Calculated properties

r2SCAN run on SiO2 (I-42d) finished: shear modulus = 32 GPa, Young's modulus = 68 GPa; vs experimental value: SiO2 (amorphous): Young's modulus = 72.4 GPa (fiber); SiO2 (amorphous, fused silica): shear modulus = 31.2 GPa (listed as c44 of the isotropic solid)
r2SCAN run on yttrium copper oxide (YCuO3) (Pnma), (301) slab (remark: may be polar) finished: surface energy = 1.33 J/m2
PBEsol run on Mo16Ni31Ir intermetallic (Fmm2) finished: energy of formation = -0.11 eV/atom
r2SCAN+U run on Gd2Mo4O15 (P21/c) finished: bulk modulus = 45 GPa
the study of a defect (r2SCAN, against HSE06's band edges) run on Be2GeSiN4 (I-4), Cu incorporated on the Be sublattice finished: defect's formation energy in mid-gap, under the growth that favours it = 2.92 eV
BEEF-vdW run on Pt3Ag2 intermetallic (R-3m) finished: density = 15.91 g/cm³, energy above competing phases = 20 meV/atom, states at Fermi level = 0.87 per eV per atom
r2SCAN run on Co8PdGe8Te7 (P1) finished: energy of formation = -0.04 eV/atom
HSE06 run on chalcopyrite CdSnP2 (I-42d) finished: complexity factor of the holes in HSE06 = 1.0, hole mass in HSE06, in the lightest direction = 0.35 mₑ, hole mass in HSE06, in the heaviest direction = 0.51 mₑ, least vertical distance from the holes' band to the next, near its edge, in HSE06 = 0.06 eV, assured complexity factor of the holes in HSE06 = 1.0, assured density-of-states mass of the holes in HSE06 = 0.44 mₑ
the study of a defect (r2SCAN+rVV10, against HSE06's band edges, with one trapped carrier's self-interaction removed) run on NiAs-type MgTe (P63/mmc), Sb on Te's site finished: defect's formation energy in mid-gap, under the growth that favours it = 0.74 eV
r2SCAN+rVV10 run on BaMg2Sb2 (P-3m1), neutral Mg vacancy, Mg-rich finished: defect formation energy = 3.15 eV
r2SCAN run on LaY35Mo6O72 (P1) finished: density = 5.35 g/cm³, energy above competing phases = 4 meV/atom, cohesive energy = 6.94 eV/atom
r2SCANh run on Cd8Cu16GeSi7Se24S8 (Cm) finished: calculated band gap = 1.51 eV
RPBE run on Ti6ON(11-22) surface (P-31c) finished: adsorption energy of H by RPBE = -1.24 eV
r2SCAN run on yttrium nitride (Y8N7) (Fm-3m) finished: net moment = 0.00 μB/atom
r2SCAN run on molybdenum chromium aluminum boride (MoCrAl2B2) (Amm2) finished: volume = 10.9 Å³/atom
HSE06+D3 run on samarium bismuth telluride (SmBiTe3) (R3m) (remark: 4f moments left out) finished: net moment = 0.00 μB/atom
derived from a search for surface states (r2SCAN) run on lanthanum hafnium selenide (La2HfSe5) (Pnma) (remark: may differ on a face or cut of like energy) finished: share of the crystal's semilocal gap that the face keeps = 100 %
r2SCAN run on silver vanadium oxide (Ag3V4O12) (P1) finished: net moment = 0.00 μB/atom
r2SCAN+rVV10 run on cubic perovskite ZnKF3(100) surface finished: surface energy = 0.65 J/m2
r2SCAN run on Zn15MgGe16As8P24(110) surface (P1) finished: surface energy = 0.87 J/m2
r2SCAN run on ScTaC2 (R-3m) finished: surface energy of the lowest termination of the easiest face = 1.63 J/m², work function of the lowest termination of the easiest face = 4.14 eV
r2SCAN run on NbO5As (P4/n) finished: shear modulus = 54 GPa, Young's modulus = 124 GPa
HSE06 run on clausthalite (PbSe) finished: calculated band gap = 0.75 eV; vs experimental value: band gap = 0.27 eV (approximate)
r2SCANh run on Ga8CdMg15P8N32 (P1) finished: net moment = 0.00 μB/atom